Sn₄Sb₃Te in Cmmm, #65, I_Te, 1-in-4 replacement by r2SCAN meta-GGA -> substitutional energy -0.1 eV
W₂VSe₆ in Cm, #8 by rev-vdW-DF2 -> electronic DOS in a window of about ±0.4 eV centered on the Fermi energy 0.413 states/eV per atom
TiAl₃ in I4/mmm, #139, Nb_Al (site 3 of 5), 4.17% Nb doping by SCAN -> electronic DOS in a window of about ±0.4 eV centered on the Fermi energy 0.403 states/eV per atom
Ti2CuAl in P3m1, neutral Ti vacancy (site 4 of 4), 32-atom cell, from the pure elements by DFT (PBEsol) -> formation energy 1.4 eV
Cs2HgF5 in P4/mmm, neutral F vacancy (6-fold site), 32-atom cell by HSE06 hybrid DFT -> electronic DOS in a window of about ±0.4 eV centered on the Fermi energy 0.357 states/eV per atom
Ta₅Ni₄P₄ in P-1, #2, Vac_P⁰, 26 atoms/cell by HSE06 hybrid DFT -> electronic DOS in a window of about ±0.4 eV centered on the Fermi energy 0.336 states/eV per atom
MgAg₂Ga₅ in Pbam, #55, Vac_Ga⁰ (next to 4 Ag, 6 Ga and 2 Mg), 32 atoms/cell by DFT (PBEsol) -> electronic DOS in a window of about ±0.4 eV centered on the Fermi energy 0.332 states/eV per atom
spinel ZnGa₂O₄, Hf_Zn, 1-in-8 replacement by MACE-MPA-0 (machine-learned potential) -> substitutional energy -3.5 eV